According to PBEsol on HSE06 geometries, the complex formed by a C dopant on an O site and a N dopant on an O site in alpha-aluminium oxide (charge +2, spin 1/2, about C1 symmetry) has a net spin on all the Al atoms of 0.15 electrons, a net spin on all the C atoms of 0.50 electrons, a net spin on all the N atoms of 0.14 electrons and a net spin on all the O atoms of 0.20 electrons.
At the r2SCAN level, Cl at an interstitial site in ordered Sc0.125Al0.875N in Cm, no. 8 (an ordered alloy) (remark: the spin is unsure; a lower state may be missing; the guest may have taken a host atom's site) shows a unpaired electrons (charge +2) of 1 and a local moment on the Cl atom (charge +2, in its PAW sphere) of 0.01 μB.
According to RPBE//r2SCAN+rVV10, the reaction B(CH3)3(g) → B(CH3)2* + CH3* (dissociative adsorption) at two neighbouring rebonded atoms at a step's foot (bare Si and bare Si) on stepped Si(001)-(2×1) with rebonded SB steps, H-terminated except at the reaction site (4.73 nm² cell) (remark: r2SCAN+rVV10 missed its lab check on barriers) has an activation barrier (from the adsorbed state) of 0.24 eV, a transition-state energy (relative to the separated reactants) of 0.27 eV and a reverse barrier of 1.88 eV.
According to r2SCAN+rVV10, a lone W adatom on the Sn-alloyed Mo(110) surface, with Sn in 25% of top-layer sites (remark: this method missed its lab check on metal adatoms; the added element's arrangement is assumed) has an adsorption energy from the free atom (negative if bound) of -5.612 eV.
At the rev-vdW-DF2 level, Sn in place of one Ir atom 2.2 Å below the Ir(111) surface (remark: this method missed its lab check on pure metals) shows a substitution energy (Sn taken from solid α-Sn, Ir returned to solid Ir) of 0.50 eV and a segregation energy (from the like site 4.4 Å deep, negative if this site is favored) of -0.27 eV.
According to r2SCAN, an O atom (bonded to 2 In and 1 Ga; 3.47 Å from the defect) at an O vacancy (charge 0; the missing O was bonded to 2 In and 1 Ga; nearest metals In at 1.5 Å, In at 1.8 Å, Ga at 1.9 Å, Ga at 3.5 Å and In at 3.6 Å) in a-In-Ga-O (cation ratio In:Ga = 2:1) (remark: not checked against measurements; a learned potential made the glass; with the core hole its sign may differ) has an initial-state O 1s binding-energy shift (relative to its element's mean in the defect-free film) of 0.06 eV and an initial-state O 1s binding-energy shift (relative to the same atom without the defect) of -0.01 eV.
At the harmonic transition-state theory on r2SCAN+rVV10//rev-vdW-DF2 level, the reaction MoO(NH)* → Mo(NH)* + O* on Mo/N-terminated β-Mo2N(001) (remark: the same calculation in rev-vdW-DF2 missed its lab check on barriers; the program warned about an electronic state; the saddle has no imaginary mode on a rigid slab) shows a log10 of the backward rate constant in s⁻¹ (300 °C, per site at unit coverages) of 8.5.
According to rev-vdW-DF2, CH3CCHCCH on the mixed nickel/silicon-terminated NiSi (111) surface has a net Bader charge on the adsorbate of -2.53 e, a work function change on adsorption (one adsorbate per 1.16 nm²) of -0.61 eV and a highest harmonic wavenumber of the adsorbate of 2989 cm-1.
At the a collision-limit estimate on r2SCAN-D4//PBE0-D3(BJ) level, the gas-phase reaction Ir(thd)3 → Ir(thd)2 + thd (thd: 2,2,6,6-tetramethyl-3,5-heptanedionato) (remark: not checked against measurements) shows a log10 of an upper bound on the high-pressure rate constant in s⁻¹ (200 °C) of -13.9, a log10 of an upper bound on the high-pressure rate constant in s⁻¹ (300 °C) of -7.4 and a log10 of an upper bound on the high-pressure rate constant in s⁻¹ (400 °C) of -2.9.
According to LAK on r2SCAN geometries, an O atom (bonded to 3 Zn at 1.91 to 1.94 Å) in In-Ga-Zn oxide (amorphous, 1:1:4 metal atomic ratio) (defect-free, quenched sample 2) (remark: such values missed their lab check; a learned potential made the glass) has a quadrupole coupling C_Q of ¹⁷O of -3.68 MHz.
According to ωB97M-V//r2SCAN+rVV10, the etch step (*Ge)2GeCl2 + Cl2(g) → (*Ge)GeCl3 + *GeCl (Cl2 breaking the Ge-Ge back bond; once the site has reacted with 1 Cl2) on Si0.5Ge0.5(100) (2×1) reconstruction with one Cl on each atom of the dimers (at a site where one Ge atom starts bonded to Cl at 2.14, Cl at 2.25, Ge at 2.43, Ge at 2.53 Å, 1.22 nm² cell) (remark: not checked against measurements; includes the strain of a crowded layer; one random arrangement of the alloy) has an adsorption energy before reaction (negative if bound) of -0.19 eV and a reaction energy (from the separated reactants to the product) of -2.43 eV.
According to ωB97M-V without VV10//ωB97X-D3(BJ), gaseous CoI3 (name: cobalt triiodide) (remark: not checked against measurements) has a mean static electronic polarizability of 24.3 Å³.
According to HSE06, Y2CuGe6 in Amm2 (r2SCAN structure, axes b < a < c) has a product ρλ of resistivity and mean free path (constant mean free path, along a) of 22.1 ×10⁻¹⁶ Ω m², a product ρλ of resistivity and mean free path (constant mean free path, along b) of 20.7 ×10⁻¹⁶ Ω m², a product ρλ of resistivity and mean free path (constant mean free path, along c) of 38.5 ×10⁻¹⁶ Ω m² and a product ρλ of resistivity and mean free path (constant mean free path, from the conductivity's mean over directions) of 25.1 ×10⁻¹⁶ Ω m².
According to r2SCAN ΔSCF on HSE06 geometries, a Si atom (bonded to 4 Si at 2.33 to 2.48 Å; 2.6 Å from the defect's centre; 3.6 Å into the Si from the interface) at interstitial H (charge -1; 2.5 Å into the Si from the interface) in a stack of SiO2 on Si(001) (model 2) (remark: atoms' shifts narrowly missed their lab check; one small model of the interface; the frozen core made Si's shifts 12% too large in test molecules) has a core-level Si 2p binding-energy shift (relative to the mean line inside the Si without the defect) of -0.77 eV.
According to detailed balance with unit sticking on rev-vdW-DF2, RhCl3 adsorbed on Al/Rh-terminated RhAl(110) (remark: this method missed its lab check on binding energies; some starts fell apart, so it may be short-lived) has a log10 of the desorption rate constant in s⁻¹ (200 °C) of -30.7, a log10 of the desorption rate constant in s⁻¹ (300 °C) of -22.3 and a log10 of the desorption rate constant in s⁻¹ (400 °C) of -16.4.
At the r2SCAN-D4//ωB97X-D3(BJ) level, the gas-phase dissociation AlCl(NMe2)2 → AlCl(NMe2) + NMe2 (remark: not checked against measurements) shows a bond dissociation energy at 0 K of 3.56 eV.
At the dielectric-dependent range-separated hybrid r2SCAN level, Zr-site Hf in free-standing 1T-ZrS2 single layer shows a most stable charge with Fermi level in mid gap of 0.00 e and an only stable charge of 0.00 e.
According to PBE0-D3(BJ)//ωB97X-D3(BJ), the product complex of the gas-phase abstraction MoF6 + SiH3 → MoF5 + SiH3F (doublet) (remark: not checked against measurements) has an enthalpy at 298 K relative to the separated reactants of -286.2 kJ/mol.
According to DD-r2SCAN, O on C's site next to a vacancy of Si in 4H-SiC in P63mc (on the hexagonal site of C and the quasi-cubic site of Si, net spin 1 μB at charge +1 and 2 μB at charge 0) (remark: may be a broken-symmetry spin state) has a transition level above valence band (+1/0) of 1.24 eV and a transition level below conduction band (+1/0) of 2.26 eV.
At the rev-vdW-DF2//r2SCAN+rVV10 level, dicarbonyl(cyclopentadienyl)cobalt adsorbed on methylated amorphous SiO2 with 2.8 Si-CH3/nm² and 1.4 OH/nm² (model of SiOCH) (1.45 nm² cell) (remark: not checked against measurements; one patch of a glass that a learned potential made; the slab may have a lower form) shows a molecular adsorption energy (negative if bound) of -0.63 eV.
According to PBE0-D3(BJ)/SMD//B3LYP-D4, the aqueous cleavage of the Sb-O bond of Sb(OH)2-OSb(OH)2 (a cluster model of the native oxide of a III-V compound of Sb) by HF (3 further explicit waters, etchant at 1 mol/L, associative path) (remark: this method missed its lab check) has a Gibbs energy of the reactant complex relative to the separated reactants (25 °C) of 9.7 kJ/mol, a Gibbs energy of the first intermediate relative to the separated reactants (adduct, 25 °C) of 25.9 kJ/mol, a Gibbs energy of the second transition state relative to the separated reactants (2 H transfers, 25 °C) of 28.5 kJ/mol, a Gibbs energy of the second intermediate relative to the separated reactants (adduct, 25 °C) of 1.2 kJ/mol and a Gibbs energy of the product complex relative to the separated reactants (25 °C) of 1.2 kJ/mol.
According to RPBE//rev-vdW-DF2, SiF adsorbed on δ-Ni2Si(100) (b < a < c setting) with Ni termination (remark: the same calculation in rev-vdW-DF2 missed its lab check) has a formation energy (against HF(g), SiH4(g) and H2(g)) of -1.69 eV.
According to scalar-relativistic r2SCAN, a neutral As atom interacting with a neutral Br atom in vacuum (lowest electronic state found, relative to the separate atoms) (remark: not checked against measurements) has an interaction energy (1.2 Å apart) of 57.68 eV, an interaction energy (1.3 Å apart) of 37.20 eV, an interaction energy (1.4 Å apart) of 23.30 eV, an interaction energy (1.5 Å apart) of 13.90 eV, an interaction energy (1.6 Å apart) of 7.614 eV and an interaction energy (1.8 Å apart) of 0.751 eV.
At the B2GP-PLYP-D3(BJ)//ωB97X-D3(BJ) level, the gas-phase DEA reaction GeH2I2 + e⁻ → GeH2I⁻ + I (remark: not checked against measurements) shows a thermochemical threshold energy at 0 K of 0.29 eV.
At the ωB97X-D3(BJ) level, the transition structure for formation of MoHF5 and SiHCl2F via gas-phase ligand exchange of MoF6 with SiH2Cl2 (singlet path) shows a magnitude of the imaginary frequency of 143 cm-1, a Mo-Si distance (additional bond between the two reactants) of 3.01 Å, a Mo-Si Mayer bond order (additional bond between the two reactants) of 0.22 and a total Hirshfeld charge on the first reactant's atoms of -0.02 e.
At the PBEsol level, a single Rh adatom on Rh(111) (remark: functionals disagree on its spin) shows a distance to the nearest Rh atom (at the easiest hop's saddle) of 2.39 Å, a height above the clean surface's outermost atom (at the easiest hop's saddle) of 1.91 Å, a Bader charge (at the easiest hop's saddle) of 0.02 e and a magnitude of its Hirshfeld spin moment (at the easiest hop's saddle) of 0.00 μB.
At the r2SCAN on r2SCAN+rVV10 geometries level, a surface O atom (bonded to Ga and 2 Zn; 2.6 Å below the adsorbate-free surface's top heavy atom) beside intact adsorbed Ru(EtCp)2 on bare amorphous InGaZnO4 (coverage 0.86 per nm²) (remark: one small patch, and a learned potential made the glass; a bond of the surface opens) shows a Bader charge of O (ground state) of -1.27 e and a Bader charge of O (with the core hole, counting its charge) of -0.79 e.
At the r2SCAN+rVV10 level, AlMe3 adsorbed on bare wurtzite ZnO(10-10) (coverage 0.75 per nm², reacted: split into AlC2H6 (on O and Zn) and CH3 (on Zn), 1 Al-C bond opened) (remark: not checked against measurements; counts from the monomer, though the vapour can be largely dimers; other products may be lower) shows a reactive adsorption energy from the gas (negative if exothermic) of -2.85 eV.
According to r2SCAN, an O vacancy with 2 neighboring O replaced by 2 N, near the a-Al2O3/a-InGaZnO4 interface (0.7 Å into the amorphous InGaZnO4 from interface 2) (remark: one site in one model; one charge is only metastable; the glass itself may hold the carrier; the defect moves or rebonds away from this site; includes a wider rearrangement of the stack; the same calculation in HSE06 missed its lab check) has a transition level above valence band of amorphous InGaZnO4 (0/-2) of 2.25 eV.
At the r2SCAN level, an In atom (bonded to 6 O at 2.14 to 2.29 Å) in amorphous In-Ga-Zn oxide (In:Ga:Zn = 3:1:2) (defect-free, quenched sample 4) (remark: such values missed their lab check, which had only other elements; a learned potential made the glass) shows a quadrupole coupling C_Q of ¹¹⁵In of 165 MHz and a field-gradient asymmetry η of 0.73.
At the r2SCAN level, an O atom (bonded to 2 In, 1 Ga and 1 Zn; 3.86 Å from the defect) at interstitial H (charge +1; as a hydroxyl; nearest metals Zn at 2.2 Å, Zn at 2.6 Å, In at 2.6 Å, In at 2.7 Å and In at 2.8 Å) in In-Ga-Zn oxide (amorphous, 4:2:3 metal atomic ratio) (remark: not checked against measurements; a learned potential made the glass; without the cell's charged background, about 0.2 eV higher per unit of positive charge; with the core hole its sign may differ) shows an initial-state O 1s binding-energy shift (relative to its element's mean in the defect-free film) of 0.31 eV and an initial-state O 1s binding-energy shift (relative to the same atom without the defect) of 0.01 eV.
According to scalar-relativistic ωB97M-V, an isolated pair of neutral V and Sr atoms (lowest electronic state found, relative to the separate atoms) (remark: not checked against measurements) has an interaction energy (0.6 Å apart) of 856.1 eV, an interaction energy (0.7 Å apart) of 516.1 eV, an interaction energy (0.8 Å apart) of 315.4 eV, an interaction energy (0.9 Å apart) of 194.9 eV, an interaction energy (1 Å apart) of 125.2 eV and an interaction energy (1.1 Å apart) of 80.79 eV.